| formula | case | theory | remark | vertical trap level E_T − E_V(a-InGaZnO4) for charge -1 → -2 [eV] | lattice relaxation energy following the vertical -1 → -2 transition [eV] | mass-weighted structural difference between the equilibrium geometries in charge states -1 and -2 [amu^½ Å] |
|---|---|---|---|---|---|---|
| O_i near the a-Al2O3/a-InGaZnO4 interface | interface 2, depth 6.0 Å (a-InGaZnO4), coordinated by 2 O at charge +2 and by 1 Ga, 3 In, 1 Zn at charge -2 | HSE | one site in one model; a metastable level; includes a wider rearrangement of the stack; not converged with the cell's size; this method missed its lab check; includes rebonding | 3.51 | 2.25 | 15.0 |